According to LAK on r2SCAN geometries, a Zn atom (neighbours O at 2.04, 2.08, 2.11 and 2.13 Å; H at 1.67 Å; nearest metal Zn at 2.92 Å; 1.67 Å from the defect) at interstitial H (charge -1; as H on metal; nearest metals Zn at 1.7 Å, In at 1.9 Å, In at 3.0 Å, In at 3.3 Å and Ga at 3.4 Å) in amorphous 3:1:1 indium-gallium-zinc oxide (remark: such values missed their lab check; a learned potential made the glass; usually not the lowest form at this charge) has a ⁶⁷Zn quadrupole coupling C_Q (eQV_zz/h) of 19.5 MHz and a quadrupole asymmetry parameter η of 0.80.
According to LAK on r2SCAN geometries, a Zn atom (bonded to 4 O; 3.40 Å from the defect) at an O vacancy holding one H (charge -1; as H on metal; the missing O was bonded to 2 In, 1 Ga and 1 Zn; nearest metals Zn at 1.6 Å, In at 2.0 Å, In at 2.7 Å, Ga at 3.3 Å and Zn at 3.4 Å) in amorphous InGaZnO4 of low density (5.53 g/cm³) (remark: such values missed their lab check; a learned potential made the glass; metals trap two of the electrons, and in HSE06 such forms are almost never as stable as charge +1; includes a lasting rearrangement of the glass) has a ⁶⁷Zn quadrupole coupling C_Q (eQV_zz/h) of 10.9 MHz.
At the LAK on r2SCAN geometries level, a Zn atom (bonded to 4 O; 3.53 Å from the defect) at an O vacancy (charge 0; the missing O was bonded to 3 Ga; nearest metals Ga at 1.5 Å, Ga at 1.7 Å, Ga at 2.6 Å, Ga at 3.4 Å and Zn at 3.4 Å) in amorphous 1:2:1 indium-gallium-zinc oxide (remark: such values missed their lab check; a learned potential made the glass) shows a ⁶⁷Zn quadrupole coupling C_Q (eQV_zz/h) of -21.5 MHz.
According to LAK on r2SCAN geometries, a Zn atom (bonded to 4 O; 3.82 Å from the defect) at an O vacancy holding one H (charge +1; as H on metal; the missing O was bonded to 2 In, 1 Ga and 1 Zn; nearest metals In at 2.0 Å, In at 2.2 Å, Ga at 2.3 Å, Zn at 2.9 Å and Ga at 3.3 Å) in amorphous 3:1:2 indium-gallium-zinc oxide (remark: such values missed their lab check; a learned potential made the glass) has a ⁶⁷Zn quadrupole coupling C_Q (eQV_zz/h) of -25.6 MHz.
At the r2SCAN with semicore states level, a Zn atom (bonded to 5 O at 1.97 to 2.44 Å) in amorphous In-Zn oxide (In:Zn = 1:3) (defect-free, quenched sample 2) (remark: such values missed their lab check; a learned potential made the glass) shows a ⁶⁷Zn quadrupole coupling C_Q (eQV_zz/h) of 10.4 MHz.
At the HSE06 on r2SCAN geometries level, a Zn atom (bonded to 4 O; 3.89 Å from the defect) at an O vacancy (charge 0; the missing O was bonded to 2 Ga and 1 Zn; nearest metals Ga at 1.6 Å, Ga at 1.7 Å, Zn at 1.8 Å, Ga at 3.7 Å and Zn at 3.9 Å) in amorphous In-Ga-Zn oxide (In:Ga:Zn = 1:3:2) (remark: such values missed their lab check; a learned potential made the glass) shows a ⁶⁷Zn quadrupole coupling C_Q (eQV_zz/h) of -13.8 MHz.
At the HSE06 on r2SCAN geometries level, a Zn atom (bonded to 4 O at 1.85 to 2.25 Å) in amorphous In-Ga-Zn oxide (In:Ga:Zn = 1:3:6) (defect-free, quenched sample 3) (remark: such values missed their lab check; a learned potential made the glass; the sign means little, as η is near 1) shows a ⁶⁷Zn quadrupole coupling C_Q (eQV_zz/h) of -38.6 MHz.
At the LAK on r2SCAN geometries level, a Zn atom (bonded to 4 O; 2.91 Å from the defect) at interstitial H (charge -1; as H on metal; nearest metals In at 2.1 Å, In at 2.2 Å, In at 2.2 Å, In at 2.9 Å and Zn at 2.9 Å) in amorphous 5:1:6 indium-gallium-zinc oxide (remark: such values missed their lab check; a learned potential made the glass; usually not the lowest form at this charge) shows a ⁶⁷Zn quadrupole coupling C_Q (eQV_zz/h) of 14.0 MHz.
According to LAK on r2SCAN geometries, a Zn atom (bonded to 4 O; 3.86 Å from the defect) at an O vacancy (charge +2; the missing O was bonded to 2 In and 2 Zn; nearest metals In at 2.2 Å, Zn at 2.3 Å, Zn at 2.4 Å, In at 2.5 Å and In at 3.4 Å) in amorphous In-Ga-Zn oxide (In:Ga:Zn = 4:2:3) (remark: such values missed their lab check; a learned potential made the glass) has a ⁶⁷Zn quadrupole coupling C_Q (eQV_zz/h) of -19.8 MHz.
At the DFT-r2SCAN level, a Zn atom (bonded to 4 O; 3.90 Å from the defect) at an O vacancy (charge +2; the missing O was bonded to 4 Zn; nearest metals Zn at 2.4 Å, Zn at 2.5 Å, Zn at 2.5 Å, Zn at 2.7 Å and Zn at 3.6 Å) in a-GaZnO (Ga:Zn = 1:5) (remark: such values missed their lab check; a learned potential made the glass; the sign means little, as η is near 1) shows a ⁶⁷Zn quadrupole coupling C_Q (eQV_zz/h) of 37.9 MHz and a quadrupole asymmetry parameter η of 0.92.
At the LAK on r2SCAN geometries level, a Zn atom (bonded to 4 O; to 3 O without the defect; 2.80 Å from the defect) at interstitial H (charge -1; as a hydroxyl; nearest metals Zn at 2.4 Å, Zn at 2.5 Å, In at 2.7 Å, Zn at 2.8 Å and Zn at 3.3 Å) in amorphous 1:1:2 indium-gallium-zinc oxide (remark: such values missed their lab check; a learned potential made the glass; metals trap two of the electrons, and in HSE06 such forms are almost never as stable as charge +1; includes a lasting rearrangement of the glass) shows a ⁶⁷Zn quadrupole coupling C_Q (eQV_zz/h) of 27.0 MHz.
At the LAK on r2SCAN geometries level, a Zn atom (bonded to 4 O; 3.19 Å from the defect) at an O vacancy holding one H (charge +1; as H on metal; the missing O was bonded to 1 In and 2 Ga; nearest metals Ga at 2.1 Å, Ga at 2.4 Å, In at 2.7 Å, Zn at 3.2 Å and Zn at 3.2 Å) in amorphous 2:1:2 indium-gallium-zinc oxide (remark: such values missed their lab check; a learned potential made the glass) shows a ⁶⁷Zn quadrupole coupling C_Q (eQV_zz/h) of -15.1 MHz.